ordered Hf0.5Zr0.5O2 (Pc, No. 7), complex formed by a Ta substitutional on Hf and an Y substitutional on Hf, ordered alloy; DFT-HSE06; (+1/0) level relative to the valence band maximum: 0.41 eV; (+1/0) level's depth below the conduction band minimum: 5.17 eV; (0/-1) level relative to the valence band maximum: 4.83 eV; (0/-1) level's depth below the conduction band minimum: 0.75 eV
ordered Fe3Ge0.5Si0.5 (P4/mmm, No. 123), (101)-oriented surface, outermost layer a half layer of Fe, subsurface 2 Fe, 2 Fe and GeSi; DFT-r2SCAN; work function: 4.09 eV
Se2O5 (P21/c, No. 14), (001)-oriented surface, outermost layer O, subsurface O and Se, from the bulk band edges; DFT-HSE06; ionisation energy: 9.01 eV
HfO2 (Pca21), vacancy of Hf next to a vacancy of O; DFT-HSE06; M_tot (q = -2): 0 Bohr magnetons; M_tot (q = -3): 1 Bohr magnetons